## beta-silicon nitride, Sb substitutional on Si, charge -1, Sb relaxed off the site, like an interstitial beside a vacancy, no free-carrier scattering, 1e20 defects/cm³
PBEsol (partly with r2SCAN force constants) + T-matrix and Boltzmann transport results
remark: the same calculation in r2SCAN missed its lab check on dopants that give free carriers; the defect's scattering is probably a little low; this method makes the pure crystal's conductivity far too high
mean phonon-defect scattering rate from the force-constant change alone (2 THz): 1.6 ns⁻¹
mean phonon-defect scattering rate from the force-constant change alone (3 THz): 17 ns⁻¹
mean phonon-defect scattering rate from the force-constant change alone (4 THz): 20 ns⁻¹
mean phonon-defect scattering rate from the force-constant change alone (6 THz): 170 ns⁻¹
mean phonon-defect scattering rate from the force-constant change alone (8 THz): 180 ns⁻¹
mean phonon-defect scattering rate from the force-constant change alone (12 THz): 150 ns⁻¹

## amorphous In-Ga-Zn oxide (In:Ga:Zn = 2:2:1), O atom (bonded to 2 In and 1 Ga; 3.92 Å from the defect) at interstitial H (charge +1; as a hydroxyl; nearest metals Zn at 2.3 Å, In at 2.5 Å, Zn at 2.6 Å, In at 2.6 Å and In at 2.8 Å)
r2SCAN meta-GGA results
remark: not checked against measurements; a learned potential made the glass; without the cell's charged background, about 0.2 eV higher per unit of positive charge; with the core hole its sign may differ
initial-state O 1s binding-energy shift (relative to its element's mean in the defect-free film): 0.10 eV
initial-state O 1s binding-energy shift (relative to the same atom without the defect): 0.14 eV

## α-AlF₃(01-12) with one extra AlF₃ formula unit, reaction Al* + 3 F* + HBr(g) → AlF2Br(g) + HF(g) at the added Al atom (originally bonded to 5 F), 1.92 nm² cell
ωB97M-V//r2SCAN+rVV10 results
remark: r2SCAN+rVV10 missed its lab check on which materials etch
overall reaction energy per atom removed: 3.53 eV

## OH-covered SiO₂ (0001) surface (α-quartz model) with 9.7 silanediol-type hydroxyls per nm², counted as OH, etch step (*O)2Si(OH)2 + HF(g) + HF(g) → (*O)2SiF(OH) + HF(g) + H2O(g) (HF replacing OH, with a second HF as the proton's relay), 1.44 nm² cell
rev-vdW-DF2//r2SCAN+rVV10 results
remark: not checked against measurements
co-adsorption energy of both molecules before reaction (negative if bound): -0.90 eV
reaction energy (from the separated reactants to the separated products): -0.07 eV
reaction energy (from the separated reactants to the adsorbed products, before desorption): -1.21 eV
desorption energy of both gaseous products: 1.15 eV